With HSE06-D3(BJ)//r²SCAN+rVV10 with a ωB97M-V cluster correction, we obtain for the etch step (*Si)(*SiH)2Si(OCH3) + H2O(g) → (*Si)(*SiH)Si(OCH3)(OH) + *SiH2 (H2O breaking the Si-Si chain bond) on (110) surface of silicon with every outermost atom terminated by a single hydrogen atom (1.25 nm² supercell) (remark: not checked against measurements) an adsorption energy before reaction (negative if bound) of -0.18 eV and a reaction energy (from the separated reactants to the product) of 0.24 eV.
With rev-vdW-DF2//r²SCAN+rVV10, we obtain for the reaction OH* + H2O2 → OOH* + H2O (surface group's replacement) on monoclinic HfO₂(-111) bearing 2.3 terminal OH and 2.3 bridging OH per nm² (hydroxylated) (1.31 nm² surface cell) (remark: not checked against measurements; includes a rearrangement of the surface; the reference surface relaxed to a lower form; the surface rearranged as it relaxed) an adsorption energy before reaction (negative if bound) of -1.43 eV.
With RPBE//rev-vdW-DF2, we obtain for MoO₂Br₂* → MoO₂Br* + Br* on Mo(321) already carrying 7.2 × 10¹⁴ CO/cm² (1.11 nm² surface supercell) (remark: the layer rearranges into a higher form than its reference, and a lower one may exist; it may split as it lands; the saddle has no imaginary mode on a rigid slab) an activation barrier from the adsorbed reactant of 0.72 eV.
Calculations on interstitial H near the interface of pseudomorphic Al0.5Ga0.5N on GaN(0001) (2.6 Å into the Al0.5Ga0.5N from interface 2, the N face, (000-1), of GaN against Al0.5Ga0.5N, bonded to 1 Ga + 1 N at charge +1, bonded to 1 Al + 2 Ga at charge -1, Fermi level at the VBM of GaN, against H2 molecules) with DFT (r2SCAN) (remark: one site in one model; not checked against measurements) yield a formation energy (charge +1) of 0.01 eV, a formation energy (charge 0) of 2.91 eV and a formation energy (charge -1) of 4.18 eV.
With r²SCAN+rVV10//rev-vdW-DF2, we obtain for the conversion of Co(CH₃C(O)CC(CH₃)O)(acac)* to Co(acac)* plus CH₃C(O)CC(CH₃)O* on a CoSi₂(110) slab with a mixed Co/Si top layer (acac: acetylacetonate) (remark: the same calculation in rev-vdW-DF2 missed its lab check; the barrier may be too low, as DFT didn't follow the whole path; the barrier may be far too high, as the path may not begin at the reactant's lowest pose) an activation barrier from the adsorbed reactant of 0.35 eV.
With r²SCAN+rVV10, we obtain for the etch step (*N)2SiF2 + ClF3(g) → (*N)SiF3 + *N(ClF2) (ClF3 breaking the Si-N back bond; once the site has reacted with 1 HF) on amorphous Si3N4 with 4.3 F and 4.3 NH per nm² (at the Si that starts bonded to F at 1.58, F at 1.58, N at 1.72 and N at 1.74 Å, whose 1.72 Å bond breaks, 1.16 nm² cell) (remark: one patch of a glass that a learned potential made; one site of one small amorphous model; the surface is metastable, as it has a lower form; so low a frequency is only rough) a lower bound on the transition state's imaginary frequency of 144 cm-1.
With DFT (r2SCAN), we obtain for S segregated to the coincidence interface between Ru(0001) and Si-terminated 3C-SiC(111) (areal solute density 1/0.76 nm⁻², commensurate 4:3 surface cells, θ = 30°, ε(SiC) = 1.4%, 1.4%) (remark: this method missed its lab check; an idealized interface, with no sites tried inside the SiC; includes a transfer of charge that parted faces wouldn't have) a Rice-Wang change in the work of separation per solute atom (negative if embrittling) (solute on the SiC fracture surface) of -2.98 eV and a change in the work of separation per area (solute on the SiC fracture surface) of -0.63 J/m².
Calculations on Ni (#225) ([111] tensile deformation with full transverse and shear relaxation) with DFT-PBEsol yield a lowest phonon frequency (over a small supercell's wavevectors without the translations, negative if imaginary, at 12.5% tensile strain) of 1.36 THz.